{"compound": "Co_6 on Si(111) terminated with 1 ML CH3, counted as one CH3 per top Si atom", "system": "putative global minimum, unreacted with the surface", "method": "r2SCAN+rVV10", "remark": "this method missed its lab check; a larger cell may hold a lower, longer shape; rests on an intact structure that is metastable against reacting with the surface; the reference is hcp Co, though this method puts fcc lower", "energy per atom relative to the bulk metal [eV]": 2.36}
{"compound": "a 2-atom Al cluster on bare monoclinic HfO2(-111)", "system": "lowest form found, unreacted with the surface", "method": "rev-vdW-DF2", "remark": "the same calculation in r2SCAN+rVV10 missed its lab check", "energy per atom relative to the bulk metal [eV]": 1.12, "binding energy per atom against free atoms (positive if bound) [eV]": 2.23}
{"compound": "Co_2 adsorbed on F-for-N substituted TiN(111) (the next N layer fully replaced by F)", "system": "putative global minimum, unreacted with the surface", "method": "r2SCAN+rVV10", "remark": "this method missed its lab check; rests on an intact structure that is metastable against reacting with the surface; an idealized termination; the reference is hcp Co, though this method puts fcc lower", "energy per atom relative to the bulk metal [eV]": 3.51}